Simulation summary

ωB97M-V//ωB97X-D3(BJ) run on dissociation of SiH3(NSi2H6)⁻ into SiH2(NSi2H6)⁻ and H in the gas phase (remark: not checked against measurements; the ion is at best metastable) finished: dissociation energy at 0 K = 1.36 eV
r²SCAN run on amorphous InGaZnO4 of low density (4.75 g/cm³), Zn atom (bonded to 3 O; to 4 O without the defect; 2.28 Å from the defect) at an O vacancy (charge +2; the missing O was bonded to 1 In and 3 Zn; nearest metals In at 2.0 Å, Zn at 2.0 Å, Zn at 2.3 Å, Zn at 3.1 Å and Zn at 3.2 Å) (remark: not checked against measurements; a learned potential made the glass; without the cell's charged background, about 0.2 eV higher per unit of positive charge; with the core hole its sign may differ) finished: initial-state Zn 1s core-level shift (CLS) from the mean Zn binding energy in the defect-free film = 1.14 eV, Zn 1s BE shift (initial state only, same atom, defective minus pristine) = 0.93 eV
HSE06 run on In1 Pb1 Rh3 S2 [R-3m, #166], structure optimized with r2SCAN finished: product of bulk resistivity and electron mean free path for current along a, with constant mean free path = 52.0 ×10⁻¹⁶ Ω m², ρ₀λ product along c (constant mean free path approximation) = 156 ×10⁻¹⁶ Ω m², ρ×λ figure of merit (constant mean free path, from the isotropic average of the conductivity tensor) = 66.9 ×10⁻¹⁶ Ω m²
PBEsol run on ruthenium metal (Ru) [P63/mmc, #194], Cl adatom on the (0001) surface, unreconstructed, with the B step (close-packed, with a triangular microfacet), on the vicinal (01-19) surface with terraces 10.5 Å wide on average, between A and B steps in turn, one Cl per 8.1 Å of step, with Cl at the step, bonded to 1 Ru of the step's edge and 1 Ru of the terrace (remark: not checked against measurements; on a coarse k-mesh; may be a saddle) finished: E − E(most stable step site) = 0.63 eV
PBE0-D3(BJ)//ωB97X-D3(BJ) run on As(NH2)2⁻ + NH2 channel of dissociative attachment to As(NH2)3 in the gas phase (remark: not checked against measurements) finished: 0 K thermochemical limit for the reaction = 2.38 eV
PBE0-D3(BJ)//ωB97X-D3(BJ) run on gas-phase dissociative electron attachment e⁻ + SiH2(iBu) → SiH2 + iBu⁻ (remark: not checked against measurements) finished: 0 K thermochemical limit for the reaction = 2.85 eV
optB88-vdW//rev-vdW-DF2 run on reaction Ni(Me-amd)* + H* → Ni* + HMe-amd* on Si-terminated NiSi2(111), HMe-amd: N,N'-dimethylacetamidine, Me-amd: N,N'-dimethylacetamidinate (remark: the same calculation in rev-vdW-DF2 missed its lab check) finished: transition-state energy relative to the separately adsorbed reactants = 1.64 eV
optB88-vdW//rev-vdW-DF2 run on reaction CCHCHCHC* → CHCHCHC* + C* on Si-terminated hexagonal MoSi2(10-11) (remark: the same calculation in rev-vdW-DF2 missed its lab check; the saddle has no imaginary mode on a rigid slab; the surface itself rearranges; the barrier may be too low, as DFT didn't follow the whole path) finished: activation barrier relative to the adsorbed reactant = 1.68 eV